DFT results

1. a-GeS2, one Ne atom, at rest in the lowest-energy site of one cell, centered 3.22 Å from the nearest atom of the pristine glass, shortest contact Ne–S 3.23 Å: r2SCAN+rVV10 (remark: a learned potential made the glass; a lower site may be missing) Bader charge of Ne -0.02 e, largest displacement of an atom of the glass 0.02 Å, strain energy of the glass 0.00 eV
2. a-GeSe2, one Ne atom, at one cell's bottleneck, in a ring of 10 Ge and 10 Se atoms, centred 2.5 Å from the nearest atom of the undisturbed glass, closest contact Ne to Se 2.78 Å, at the transition state: r2SCAN+rVV10 (remark: a learned potential made the glass) Bader charge of Ne -0.04 e, largest displacement of an atom of the glass 0.37 Å, strain energy of the glass 0.12 eV
3. a-TiSi2O6, one Ne atom, at rest in the lowest-energy site of one cell, centered 3.12 Å from the nearest atom of the pristine glass, shortest contact Ne–O 3.12 Å: r2SCAN+rVV10 (remark: a learned potential made the glass) Bader charge of Ne -0.01 e, largest displacement of an atom of the glass 0.02 Å, strain energy of the glass 0.00 eV